Computed values

BN in F-43m, #216, complex of a Si atom occupying a B lattice site and the N vacancy, charge +1, spin 1/2, about Cs symmetry, nucleus: B with 4 N at 1.56 to 1.57 Å, 2.49 Å from the atom with the most spin, mean of 2 alike
functional: DFT-HSE06
¹¹B nuclear quadrupole coupling eQV_zz/h: 0.24 MHz
EFG asymmetry parameter η: 0.35
Voronoi atomic spin population ρ: 0.010 electrons
s-orbital spin population in the atom's PAW sphere: 0.002 electrons
l = 1 component of the spin population in the atom's PAW sphere: 0.006 electrons

3C-SiC in F-43m, B on C's site next to interstitial H, 3C polytype, charge +1, spin 1/2, about C2v symmetry, nucleus: B with 1 H at 1.18 Å and 4 Si at 2.01 to 2.03 Å, part of the defect and with the most spin
functional: r2SCAN on HSE06 geometries
remark: probably depends on the cell's size
¹¹B nuclear quadrupole coupling eQV_zz/h: -0.78 MHz
Voronoi atomic spin population ρ: 0.185 electrons

rock salt MgO, complex of a B atom occupying a Mg lattice site and a N atom occupying an O lattice site, charge -1, spin 1/2, about Cs symmetry, nucleus: B with 1 N at 1.42 Å, 1 O at 1.50 Å and 1 Mg at 2.38 Å, part of the defect and with the most spin
functional: r2SCAN on HSE06 geometries
remark: this charge is never the stable one
¹¹B nuclear quadrupole coupling eQV_zz/h: 3.48 MHz
Voronoi atomic spin population ρ: 0.666 electrons

wurtzite AlN in P63mc, B on Al's site next to Mg on Al's site, charge +1, spin 1, about Cs symmetry, nucleus: B with 3 N at 1.48 to 1.53 Å, part of the defect, 2.76 Å from the atom with the most spin
functional: DFT-HSE06
¹¹B nuclear quadrupole coupling eQV_zz/h: 3.64 MHz
EFG asymmetry parameter η: 0.16
Voronoi atomic spin population ρ: 0.001 electrons
l = 1 component of the spin population in the atom's PAW sphere: -0.004 electrons

hafnon (HfSiO4), complex of a B atom occupying a Si lattice site and the O vacancy, charge +2, spin 1/2, about Cs symmetry, nucleus: B with 3 O at 1.34 to 1.41 Å, part of the defect, 1.41 Å from the atom with the most spin
functional: DFT-HSE06
¹¹B nuclear quadrupole coupling eQV_zz/h: 3.16 MHz
EFG asymmetry parameter η: 0.52
Voronoi atomic spin population ρ: -0.018 electrons
s-orbital spin population in the atom's PAW sphere: -0.006 electrons
l = 1 component of the spin population in the atom's PAW sphere: -0.017 electrons